MgZn2-type SmRu₂ by r2SCAN -> dω/dP of the highest-frequency phonon 4.5 cm-1/GPa, −∂ln ν/∂ln V for the topmost phonon mode 3.04, bulk modulus (K) 156 GPa
Y₂CuGe₄O₁₂ (No. 2), T/K = 300 by r2SCAN -> intragrain lattice thermal conductivity along a for a grain size of 100 nm 3.0 W/(m·K), single-grain lattice thermal conductivity κl (b axis, 100 nm grain) 2.9 W/(m·K), c-axis lattice thermal conductivity of a single 100 nm grain 2.9 W/(m·K)
Sr₃Si₂P₄ (No. 15), holes in the valence band by HSE06+SOC -> maximum S²σ/τ at 300 K 9.2 ×10¹⁰ W/(m K² s), maximum S²σ/τ at 600 K 17 ×10¹⁰ W/(m K² s), maximum S²σ/τ at 900 K 23 ×10¹⁰ W/(m K² s)
breyite (calcium metasilicate) (No. 2) by r2SCAN -> highest phonon frequency ω_max 1104 cm⁻¹, highest LO phonon frequency at Γ 1103 cm⁻¹, first moment of the normalized phonon density of states 457 cm⁻¹, Debye temperature from the mean lattice vibrational frequency 877 K, largest phonon band gap 96 cm⁻¹, zero-point energy 85.0 meV atom⁻¹; vs experiment: Debye temperature = 594 K (wollastonite, from elastic constants)
KLi₃Fe(C₂O₄)₃ (No. 15) by r2SCAN+U -> rms displacement of Fe along the a axis at 298 K 0.127 Å, rms displacement u_rms of Fe along [010] at T = 298 K 0.121 Å, u_rms of Fe along c at 298 K 0.122 Å, rms displacement of C along the a axis at 298 K 0.130 Å, rms displacement u_rms of C along [010] at T = 298 K 0.131 Å, u_rms of C along c at 298 K 0.130 Å
CuAlHfS4 (Imma), at 600 K by r2SCAN -> frequency at which the normalised accumulated lattice thermal conductivity for 100 nm crystallites reaches 50% 45 cm⁻¹, frequency at which the normalised accumulated lattice thermal conductivity for 100 nm crystallites reaches 90% 154 cm⁻¹
Rb₂SrP₂O₇ (No. 15), holes in the valence band by HSE06+SOC (remark: The holes are so heavy that they may hop rather than move in bands, which the calculation assumes) -> thermoelectric power at 900 K and a carrier density of 1e+18 cm⁻³ 824 uV/K, thermoelectric power at 900 K and a carrier density of 1e+19 cm⁻³ 625 uV/K, thermoelectric power at 900 K and a carrier density of 1e+20 cm⁻³ 427 uV/K, thermoelectric power at 900 K and a carrier density of 1e+21 cm⁻³ 228 uV/K
Ag3AsS4 (P-43n), electrons by r2SCAN+SOC (remark: The undoped crystal's own electrons and holes change the coefficient by 10 μV/K or more up to 10¹⁸ per cm³ at 900 K, and the second set's often at heavier doping and lower temperature too. Those values hang on the gap, and on giving electrons and holes the same relaxation time. r2SCAN usually makes a gap too narrow. HSE06 gives these bands a gap of 1.38 eV) -> maximum S²σ/τ at 300 K 6.5 ×10¹⁰ W/(m K² s), maximum S²σ/τ at 600 K 21 ×10¹⁰ W/(m K² s), maximum S²σ/τ at 900 K 30 ×10¹⁰ W/(m K² s)